[DFT (r2SCAN)] Sr2Ga2O5 in C2/m: calculated density = 5.395 g/cc, mean NN distance = 1.999 Å, a-axis lattice constant = 10.71 Å, lattice parameter b = 4.005 Å, c-axis lattice parameter = 5.930 Å, β (conventional cell) = 107.2 °
[r2SCAN+D3(BJ)-ATM] alpha-Bi2SeO5, uniaxial strain ε = +1.6% along [001]: strain-induced change in total energy = 1.122 meV per atom, axial stress under uniaxial loading (tensile positive) = 1.430 GPa
[r2SCAN+rVV10] HfSnPtS6 in P312 (remark: doubtful): orientationally averaged effective hole mass (harmonic average) = 1.108 mₑ
[DFT (PBEsol)] ordered Cd0.75Hg0.25S0.75Se0.25 in R3m: elastic stiffness constant C13 = 42.09 GPa, elastic stiffness constant C33 = 91.43 GPa, elastic stiffness constant C44 = 14.26 GPa, Voigt-Reuss-Hill Poisson ratio ν_VRH = 0.371, longitudinal wave velocity of the polycrystalline aggregate = 3.741 km/s, transverse acoustic velocity v_T in polycrystalline form = 1.695 km/s
[DFT (r2SCAN)] ordered Cs0.5K0.5Se0.5S0.5 in P3m1: lowest ω_opt(Γ) (< 0 if imaginary) = 67.06 cm⁻¹, isotropic average of the lattice thermal conductivity tensor at 300 K = 0.865 W/m-K, phonon thermal conductivity κ_ph in the plane normal to c at 300 K = 0.919 W/m-K, c-axis κ_lat at 300 K = 0.757 W/m-K, Tr(κ_L)/3 at 300 K with zero isotopic mass variance = 0.866 W/m-K
[hybrid DFT (HSE06)] ordered Hf0.5Ti0.5O2 in I4_1/amd, in the HfSiO4 lattice: calculated minimum direct band gap = 5.788 eV
[DFT (r2SCAN)] WVC2 in R-3m: calculated density = 11.09 g/cc, mean NN distance = 2.118 Å, a-axis lattice constant = 3.017 Å, c-axis lattice parameter = 14.74 Å, average nearest-neighbor distance at the 6-coordinate V site = 2.105 Å
[DFT (LDA)] InAl2PAs2 in I-4m2, uniaxial strain ε = -2% along [110]: strain-induced change in total energy = 2.009 meV per atom, axial stress under uniaxial loading (tensile positive) = -1.327 GPa
[DFT (LDA)] Sc8Si5C in I-4 (remark: doubtful: it includes the strain energy of another functional's geometry): mixing energy relative to Sc4C3 and Sc4Si3 in the I-43d structure = 77.60 meV per atom
[HSE12s] AgCd2InS4 in I-42m: calculated minimum direct band gap = 1.884 eV
[DFT (r2SCAN)] HfNiGe2 in P4/nmm: E_f = -0.51 eV per atom
[rVV10] VN2S6 in R3, +2.25% biaxial strain in (0001), no Poisson relaxation: density of states within about 0.2 eV of the Fermi energy = 0.417 states/eV per atom, strain-induced change in total energy = 7.480 meV per atom, average of the two in-plane principal stresses (tension taken as positive) = 2.913 GPa
[PET-OMat-S (machine-learned potential)] NbPd4 in I4/m: elastic stiffness constant C44 = 94.94 GPa, Voigt-Reuss-Hill Poisson ratio ν_VRH = 0.346, longitudinal wave velocity of the polycrystalline aggregate = 4.957 km/s, transverse acoustic velocity v_T in polycrystalline form = 2.405 km/s, θ_D^el = 321.8 K
[optB86b-vdW] ordered PbSnSeS0.5Te0.5 in Cm: calculated minimum direct band gap = 0.273 eV
[PET-OMat-S (machine-learned potential)] Co4Ti3Ni in Im-3m: V/N = 12.3 A^3/atom
[mBEEF] SrOBr in C2/m, in the CaOBr lattice: calculated minimum direct band gap = 4.009 eV
[r2SCAN+D3(BJ)] ScSbSeTe2 in C2/m: average nearest-neighbor distance at the 6-coordinate Sc site = 2.838 Å
[DFT (PBEsol)] K2Na2OSe in P4mm: max. Γ phonon freq. (computed cell) = 281.6 cm⁻¹
[DFT (PBEsol)] BaSrPdAg in Amm2, +2% biaxial strain in (001), no Poisson relaxation (remark: without LO-TO splitting): top zone-centre optical mode = 122 cm⁻¹
[PBEsol+DMFT] Cr8Al3C in P422: largest screened d-shell local moment in the paramagnetic phase = 0.327 μB, max. d-shell μ_inst = 2.035 μB, quasiparticle mass enhancement factor m*/m_b = 1.381
[DSH] BaMgZrSe4 in P4/nbm: calculated minimum direct band gap = 4.083 eV
[PET-MAD-S 1.6 (machine-learned potential)] TlGaCl6 in R-3: V/N = 23.5 A^3/atom
[hybrid DFT (HSE06)] LaAl4AgS8 in R3m: V/N = 20.5 A^3/atom
[HISS] In3Al3P5As in Cm: calculated minimum direct band gap = 2.634 eV, orientationally averaged effective hole mass (harmonic average) = 0.350 mₑ